Computed values

bond scission of adsorbed CHCHO that gives CHCO* and H* on rhodium (211); rev-vdW-DF2 (remark: not checked against measurements); ΔE of reaction with adsorbates at infinite separation -0.62 eV
bare (100) face of TiN, reaction [C4H9S]* + MoOF4 → F* + [C4H9S]MoOF3* at a full inhibitor layer of butanethiol (bound by BuSH → C4H9S* + ½ H2; 5.6 per nm²), 1.78 nm² supercell; rev-vdW-DF2//r2SCAN+rVV10 (remark: not checked against measurements; other bonds change too; the reference layer relaxed to a lower form); reaction energy from the separated reactants to the separated products 0.71 eV
amorphous SiO2 with 4.1 OH per nm², full inhibitor layer of hexanethiol (bound by HexSH + OH* → C6H13S* + H2O), 1.45 nm² cell, 3.4 molecules per nm²; r2SCAN+rVV10 (remark: one patch of a glass that a learned potential made; the full layer is unfavourable at 200 °C and 100 Pa; the slab has a lower form; this layer may not form); average S-Si bond length to the surface 2.11 angstrom; mean Bader charge of the largest adsorbed fragment of a molecule -0.69 e; dipole moment change per cell with respect to the uninhibited surface (positive end outward = positive) 0.63 e Å
O dangling bond (backed by one Ge) near the interface of GeO2 on Ge(001), 5.0 Å into the amorphous GeO2 from interface 2, total charge 0, reaction: O-H → bare O + H on a nearby anion; RPBE (remark: one path at one site in one model; not checked against measurements); forward reaction barrier 1.74 eV; barrier height for the reverse reaction 0.28 eV; energy of the final state relative to the initial state 1.46 eV
monolayer MoS2, with one top S in 16 missing, etch step HF(g) → F (on 1 Mo) + H (on 2 Mo) (HF splitting its H-F bond, starting over Mo and S), 1.40 nm² surface cell; r2SCAN+rVV10 (remark: charges from the smooth valence density); Bader charge QB (reacting Mo, TS) 1.31 e; Bader charge QB (reacting S, TS) -0.65 e; Bader charge QB (reacting F, TS) -0.69 e; Bader charge QB (reacting H, TS) 0.20 e
the aqueous cleavage of the Si-N bond of Si(OH)3-NH2 (a cluster model of silicon nitride) by water (helped by NH4⁺), 3 further explicit waters, etchant at 1 mol/L, associative path; PBE0-D3(BJ)/SMD//B3LYP-D4 (remark: this method missed its lab check; the change with temperature is unreliable; ωB97M-V's Si-N barriers are far below those from measured etch rates); log10 of the pseudo-first-order Eyring rate constant per bond in s⁻¹ at 80 °C and 1 mol/L etchant 6.4
surface reaction between Al(CH3)2* and MoOF4* giving Al(CH3)2F* and MoOF3* on molybdenum (110); harmonic transition-state theory on RPBE//rev-vdW-DF2 (remark: only an estimate, as no saddle converged); 200 °C forward rate constant per site at unit coverages, log10(k/s⁻¹) 9.4; 300 °C forward rate constant per site at unit coverages, log10(k/s⁻¹) 10.0; 400 °C forward rate constant per site at unit coverages, log10(k/s⁻¹) 10.4
Al(C2H5)2F surface species on a RuAl(100) slab with aluminum termination; rev-vdW-DF2; d(Al–F) in the adsorbate 1.86 angstrom